Task: estimate the one-shot HSE06 on r²SCAN+rVV10 orbitals and geometries result for a free-standing (011) film of 12 cation layers cut from non-polar orthorhombic (Pbcn) ZrO2 (indexed on a 5.0 × 5.6 × 5.2 Å cell, bare) (remark: not checked against measurements; the Pbcn crystal isn't quite a minimum; it may have no barrier to the lower form; only metastable; the k-mesh can miss a band edge).
Answer: electron affinity (mean of both faces) 1.59 eV

Q: What does HSE06 on r²SCAN+rVV10 geometries give for a free-standing (101) slab of polar orthorhombic (Pca21) Hf0.5Zr0.5O2 with 8 cation layers (polar axis c, Hf and Zr in alternate planes, with 1 × (O added as a peroxide) on each face per 37 Å² cell) (remark: not checked against measurements; it may have no barrier to the lower form; only metastable; the k-mesh can miss a band edge)?
A: The electron affinity (from the bulk band edge, polarization's positive face) is 1.34 eV and the electron affinity (from the bulk band edge, polarization's negative face) is 3.70 eV.